Calculations on monoclinic Hf2Zr2Pd [C2/m] with r²SCAN yield a density of states at the Fermi level of 0.91 per eV per atom. With r²SCAN, we obtain for tetragonal TaB2 [I41/amd] a density of states at the Fermi level of 0.30 per eV per atom. With r²SCAN, we obtain for tetragonal Y2Ni4RuGe3 [P-4m2] a density of states at the Fermi level of 0.56 per eV per atom. Calculations on cubic Ca3Pd6In2 [Im-3m] with r²SCAN yield a density of states at the Fermi level of 0.35 per eV per atom. Calculations on cubic GdMg3 [Fm-3m] with r²SCAN yield a density of states at the Fermi level of 0.36 per eV per atom. Calculations on monoclinic Rb2TlPa3Se8 [Cm] with r²SCAN+rVV10 yield a density of states at the Fermi level of 0.34 per eV per atom. Calculations on monoclinic Ca2PtZn2 [C2/m] with r²SCAN yield a density of states at the Fermi level of 0.54 per eV per atom. With r²SCAN, we obtain for La2Rh3IrSi4 [P-4m2] a density of states at the Fermi level of 0.47 per eV per atom.